DFT results

When the Σ9 (114)[1-10] symmetric tilt grain boundary in bcc Mo (pulled along its normal at 0 K with the lateral lattice held, 36-site bicrystal 4.5 Å across at its narrowest with boundaries 14 Å apart) is calculated with r2SCAN (remark: not checked against measurements), the change in the ideal tensile strength from the perfect crystal's (that being pulled the same way in its smallest cell) is -34.8 %.